Simulation summary

Crystal  Symmetry  Theory  MAE/V [MJ/m³]  Magnetic anisotropy energy (MAE) [meV per magnetic atom]
tetragonal Ti3CoNi2  No. 123  r²SCAN with spin–orbit coupling  -0.019  -0.0093
triclinic C32H26Mn2N4O10  No. 2  r²SCAN with spin–orbit coupling  0.027  0.058